First-principles data

With ωB97M-V//ωB97X-D3(BJ), we obtain for the gas-phase dissociation ScEtCl2⁺ → ScEtCl + Cl⁺ (remark: not checked against measurements) a 0 K dissociation energy of 9.87 eV. With ωB97M-V//ωB97X-D3(BJ), we obtain for the Cl⁻ + RuClBr dissociation channel of isolated RuCl₂Br⁻ (remark: not checked against measurements) a 0 K dissociation energy of 2.65 eV. Calculations on the reaction Mo(CO)₅(PH₃)⁺(g) → Mo(CO)₄(PH₃)⁺(g) + CO(g) with ωB97M-V//ωB97X-D3(BJ) (remark: not checked against measurements; far from the other functionals) yield a 0 K dissociation energy of 1.46 eV. Calculations on ZrOF₂⁺ → ZrOF⁺ + F (gas phase) with ωB97M-V//ωB97X-D3(BJ) (remark: not checked against measurements) yield a 0 K dissociation energy of 3.21 eV. Calculations on the gas-phase dissociation Ru(C2H4)(CO)3⁺ → Ru(C2H4)(CO)2 + CO⁺ with ωB97M-V//ωB97X-D3(BJ) (remark: not checked against measurements; far from the other functionals) yield a 0 K dissociation energy of 8.73 eV. With ωB97M-V//ωB97X-D3(BJ), we obtain for SbClI⁻ formation by gas-phase elimination of atomic Cl from SbCl₂I⁻ (remark: not checked against measurements; a ground state's spin is unsure) a 0 K dissociation energy of 3.33 eV. Calculations on the unimolecular dissociation pathway MoO₂(OH)⁻ → OH⁻ + MoO₂ in vacuum with ωB97M-V//ωB97X-D3(BJ) (remark: not checked against measurements) yield a 0 K dissociation energy of 5.13 eV. With ωB97M-V//ωB97X-D3(BJ), we obtain for the gas-phase dissociation ZrCp(NH2)3⁺ → Zr(NH2)3 + Cp⁺ (remark: not checked against measurements) a 0 K dissociation energy of 4.64 eV. With ωB97M-V//ωB97X-D3(BJ), we obtain for the dissociation of gaseous Ir(OH)₃⁻ into Ir(OH)₂⁻ and OH (remark: not checked against measurements) a 0 K dissociation energy of 2.70 eV. Calculations on the gas-phase dissociation HfCl(NMe2)2⁻ → HfCl(NMe2) + NMe2⁻ with ωB97M-V//ωB97X-D3(BJ) (remark: not checked against measurements; the spin-orbit correction may lower a closed shell slightly too much) yield a 0 K dissociation energy of 3.78 eV. With ωB97M-V//ωB97X-D3(BJ), we obtain for the dissociation of gaseous SnCl(OH)₂⁻ into SnCl(OH)⁻ and OH (remark: not checked against measurements) a 0 K dissociation energy of 4.15 eV. Calculations on the gas-phase dissociation Ti(NMe2)⁻ → Ti + NMe2⁻ with ωB97M-V//ωB97X-D3(BJ) (remark: not checked against measurements; a ground state's spin is unsure) yield a 0 K dissociation energy of 2.99 eV. Calculations on SiClBrI⁻ formation by gas-phase elimination of atomic F from SiFClBrI⁻ with ωB97M-V//ωB97X-D3(BJ) (remark: not checked against measurements) yield a 0 K dissociation energy of 4.43 eV. With ωB97M-V//ωB97X-D3(BJ), we obtain for the F⁻ + TaF₂Cl dissociation channel of isolated TaF₃Cl⁻ (remark: not checked against measurements) a 0 K dissociation energy of 4.38 eV. With ωB97M-V//ωB97X-D3(BJ), we obtain for the gas-phase dissociation HfF4(C2H4)⁺ (in loosely held pieces) → HfF3(C2H4)⁺ + F (remark: not checked against measurements) a 0 K dissociation energy of 3.02 eV. Calculations on the gas-phase dissociation Se(SH)2⁺ → Se(SH) + SH⁺ with ωB97M-V//ωB97X-D3(BJ) (remark: not checked against measurements) yield a 0 K dissociation energy of 3.94 eV. Calculations on the gas-phase dissociation SnCl2(OiPr)⁺ → SnCl2 + OiPr⁺ (rearranged) with ωB97M-V//ωB97X-D3(BJ) (remark: not checked against measurements; the ion is at best metastable) yield a 0 K dissociation energy of -1.14 eV. With ωB97M-V//ωB97X-D3(BJ), we obtain for the reaction CHFClBr⁺(g) → CFClBr(g) + H⁺(g) (remark: not checked against measurements) a 0 K dissociation energy of 6.89 eV. With ωB97M-V//ωB97X-D3(BJ), we obtain for the gas-phase dissociation SiMe2(NHMe)⁻ → SiMe2 + NHMe⁻ (remark: not checked against measurements) a 0 K dissociation energy of 3.47 eV. With ωB97M-V//ωB97X-D3(BJ), we obtain for the gas-phase dissociation SiEtCl⁻ → SiEt + Cl⁻ (remark: not checked against measurements) a 0 K dissociation energy of 1.84 eV. Calculations on the gas-phase dissociation Hf(MeCp)2Me⁻ → Hf(MeCp)Me + MeCp⁻ with ωB97M-V//ωB97X-D3(BJ) (remark: not checked against measurements; spin-contaminated) yield a 0 K dissociation energy of 3.21 eV. Calculations on the gas-phase dissociation GeMe3(NEt2)⁺ → GeMe3⁺ + NEt2 with ωB97M-V//ωB97X-D3(BJ) (remark: not checked against measurements) yield a 0 K dissociation energy of 2.34 eV. Calculations on SiH₂F⁻ formation by gas-phase elimination of atomic F from SiH₂F₂⁻ with ωB97M-V//ωB97X-D3(BJ) (remark: not checked against measurements; the ion is at best metastable) yield a 0 K dissociation energy of 4.44 eV. Calculations on the gas-phase dissociation Mo(EtCp)(CO)2(NO)⁺ → Mo(EtCp)(CO)2 + NO⁺ with ωB97M-V//ωB97X-D3(BJ) (remark: not checked against measurements; far from the other functionals; the double hybrid and the other functionals disagree) yield a 0 K dissociation energy of 5.17 eV. Calculations on SiCl₂(OH)⁺ → SiCl(OH)⁺ + Cl (gas phase) with ωB97M-V//ωB97X-D3(BJ) (remark: not checked against measurements) yield a 0 K dissociation energy of 4.61 eV. Calculations on the dissociation of gaseous B(SiCl₃)Cl₂⁻ into BCl₂⁻ and SiCl₃ with ωB97M-V//ωB97X-D3(BJ) (remark: not checked against measurements) yield a 0 K dissociation energy of 3.94 eV. Calculations on the gas-phase dissociation SnMe3(O2CH)⁺ → SnMe3⁺ + O2CH with ωB97M-V//ωB97X-D3(BJ) (remark: not checked against measurements) yield a 0 K dissociation energy of 2.02 eV. Calculations on the dissociation of gaseous GaH(OH)₂⁻ into GaH(OH)⁻ and OH with ωB97M-V//ωB97X-D3(BJ) (remark: not checked against measurements) yield a 0 K dissociation energy of 3.22 eV. With ωB97M-V//ωB97X-D3(BJ), we obtain for the gas-phase dissociation MoCl(NMe2)⁻ → MoCl + NMe2⁻ (remark: not checked against measurements; a ground state's spin is unsure) a 0 K dissociation energy of 3.52 eV. With ωB97M-V//ωB97X-D3(BJ), we obtain for the gas-phase dissociation MoMe5⁺ (rearranged) → MoMe4 + CH3⁺ (remark: not checked against measurements) a 0 K dissociation energy of 4.52 eV. Calculations on the F⁻ + BFBr dissociation channel of isolated BF₂Br⁻ with ωB97M-V//ωB97X-D3(BJ) (remark: not checked against measurements; the ion is at best metastable) yield a 0 K dissociation energy of 3.86 eV. With ωB97M-V//ωB97X-D3(BJ), we obtain for the gas-phase dissociation SnH2Et2⁻ → SnH2Et + C2H5⁻ (remark: not checked against measurements; the ion is at best metastable) a 0 K dissociation energy of 2.33 eV.